Formula	Symmetry	System	Theory	Remark	Quadrupole coupling eQVzz/h of ²⁷Al [MHz]	Field-gradient asymmetry η	Net spin on the atom (in its Voronoi cell) [electrons]	Net s spin on the atom (in its PAW sphere) [electrons]	Net p spin on the atom (in its PAW sphere) [electrons]	Net d spin on the atom (in its PAW sphere) [electrons]
wurtzite aluminium nitride	P6₃mc, hexagonal	complex formed by an oxygen-on-nitrogen substitution and a sulfur-on-nitrogen substitution, charge +1, spin 1/2, about C1 symmetry, nucleus: Al with 4 N at 1.88 to 1.91 Å, 3.25 Å from the atom with the most spin	HSE06	this charge is never the stable one	-1.56	0.54	0.010	0.003	0.003	0.001